{"formula": "a-InGaZnO4 model prepared by cooling at 270 K/ps", "case": "Ga atom (bonded to 4 O; 3.44 Å from the defect) at interstitial H (charge +1; as a hydroxyl; nearest metals Zn at 2.6 Å, Zn at 2.6 Å, Zn at 2.7 Å, In at 2.9 Å and Ga at 3.1 Å)", "xc": "r2SCAN meta-GGA", "remark": "such values missed their lab check; a learned potential made the glass", "⁷¹Ga quadrupolar coupling constant C_Q [MHz]": 30.1, "ηQ": 0.38}